Simulation summary

formula  space group  case  method  local magnetic moment on Ni [μ_B]  local magnetic moment on N [μ_B]
Cu  Fm-3m, No. 225  Ni-N pair (Ni on Cu's site and interstitial N), 108-site supercell, 4.04 Å apart, sharing 1 host neighbour, N beside 6 Cu  DFT-r2SCAN  0.00  0.00